Computed values

We ran r²SCAN on a vanadium-for-Mo substitution in hexagonal Mo₂Ga₂C (P6₃/mmc) (6.25% V doping) and found that its a is 3.036 Å, its unit-cell parameter c is 17.98 Å, its mean dopant-site bond length (CN = 3) is 2.030 Å and its relative variation of the volume per atom is -0.748 %.
We ran r²SCAN on a Na-for-Ba substitution (Na_Ba) in tetragonal barium orthogermanate (Ba₂GeO₄) (I4/mmm) (substitution level 1/10) and found that its a is 3.976 Å, its unit-cell parameter c is 13.01 Å, its mean dopant-site bond length (CN = 9) is 2.728 Å and its relative variation of the volume per atom is -1.122 %.
We ran r²SCAN on a Pt-for-Ag substitution (Pt_Ag) (5-fold site) in trigonal silver hydrogen phosphate (Ag₂HPO₄) (P3₁12) (substitution level 1/6) and found that its a is 6.487 Å, its unit-cell parameter c is 8.341 Å, its mean dopant-site bond length (CN = 2) is 2.031 Å and its relative variation of the volume per atom is -0.259 %.
We ran r²SCAN on Hf2Nb2CN3 (P2/m) and found that its a is 5.347 Å, its lattice parameter b is 3.103 Å and its unit-cell parameter c is 5.458 Å.
When Mg substituting for V in Ba3V2O8 (R-3m) (1 in 4) is calculated with HSE06, the a is 5.901 Å, the unit-cell parameter c is 21.47 Å, the mean dopant-site bond length (CN = 4) is 1.955 Å and the relative variation of the volume per atom is 2.498 %.
We ran r²SCAN on a Na-for-Ca substitution (Na_Ca) in titanite-type CaGe₂O₅ (C2/c) (substitution level 1/4) and found that its a is 6.582 Å, its lattice parameter b is 8.761 Å, its unit-cell parameter c is 6.995 Å, its mean dopant-site bond length (CN = 7) is 2.481 Å and its relative variation of the volume per atom is 0.838 %.
We ran r²SCAN on tetragonal CrNi₁₄Cu (P4/mmm) and found that its a is 4.955 Å and its unit-cell parameter c is 6.987 Å.
When tetragonal MoNi₈ (I4/mmm) is calculated with r²SCAN, the a is 7.455 Å and the unit-cell parameter c is 3.533 Å.
We ran r²SCAN on a B-for-Si substitution (B_Si) in tetragonal tribarium silicate (Ba₃SiO₅) (I4/mcm) (substitution level 1/8) and found that its a is 7.280 Å, its unit-cell parameter c is 11.21 Å, its mean dopant-site bond length (CN = 4) is 1.512 Å and its relative variation of the volume per atom is -1.038 %.
We ran PBEsol on tetragonal Cs₂OsCl₄Br₂ (I4/mmm) and found that its a is 7.357 Å and its unit-cell parameter c is 9.995 Å.
We ran r²SCAN on trigonal SrMgAu₂Ge₂ (P3̄m1) and found that its a is 4.433 Å, its unit-cell parameter c is 7.467 Å, its density ρ is 8.506 g cm⁻³, its mean nearest-neighbor separation is 2.750 Å and its shortest interatomic distance is 2.577 Å.
We ran r²SCAN on a Sb-for-S substitution (Sb_S) (next to 2 Ba, 3 K and 1 Th) in monoclinic K₂BaThS₄ (P2/m) (substitution level 1/16) and found that its a is 7.766 Å, its lattice parameter b is 4.339 Å, its unit-cell parameter c is 7.825 Å, its mean dopant-site bond length (CN = 6) is 3.326 Å and its relative variation of the volume per atom is 2.443 %.